Calculated properties

formula, symmetry, theory, remark, formation energy [eV per atom]
Ag₃CuNi₂Sn₂, Pm, LDA, doubtful: it includes the strain energy of another functional's geometry, 0.09